DFT results

[r²SCAN+U with independent particles and r²SCAN+U's gap, at long wavelengths] calcite-type VBO₃ in R3̄c, gap: own, wavelength: 589, thickness: 500: n(0) (IPA) = 2.16, independent-particle birefringence Δn in the long-wavelength limit = 0.056
[DFT (PBEsol)] Fe2Be in Cmcm: volume = 9.7 A^3/atom
[r²SCAN+rVV10] FeSc2Te4 in P2/m: net spin moment = 0.00 Bohr magnetons per atom
[HSE06 hybrid DFT] La₂CuTiO₆ in P2/c: calculated Eg = 2.47 eV
[r²SCAN+rVV10] ZnAl₂TaS₆ in P1: E_f = -1.19 eV/atom
[r²SCAN+rVV10] NiIrTaTe₂ in Pnma: net spin moment = 0.00 Bohr magnetons per atom
[r²SCAN+rVV10] NiSe in Cmc2₁: calculated Eg = 0.00 eV
[r²SCAN+rVV10] BePtSe₃ in R3m: net spin moment = 0.00 Bohr magnetons per atom
[r2SCAN meta-GGA] Fe₂Ru₃RhSn₂ in P4̄m2: volumetric mass density = 10.56 g/cm^3, formation energy with respect to competing phases = -11 meV per atom, cohesion energy = 5.22 eV/atom, total DOS at the Fermi energy = 0.20 per eV per atom
[DFT (PBEsol)] L12 Ni₃Pd: G = 97 GPa, tensile modulus = 254 GPa
[r2SCAN meta-GGA] NaYIrH₆ in F4̄3m: volume = 9.8 A^3/atom
[r2SCAN meta-GGA] Nb₂Cr₄C₃ in P4mm: E_f = -0.20 eV/atom
[r²SCAN+rVV10] Mo₅NiP₂ in I4/mcm: E_f = -0.32 eV/atom
[r2SCAN meta-GGA] Ba₃Cu₂O₅ in Cm: volumetric mass density = 5.89 g/cm^3, formation energy with respect to competing phases = 89 meV per atom, cohesion energy = 4.78 eV/atom
[r²SCAN+U] Ni₂IrO₅ in Cc: volume = 10.4 A^3/atom
[DFT (PBEsol)] PdIn in P2₁3, (110) face: electron work function = 4.39 eV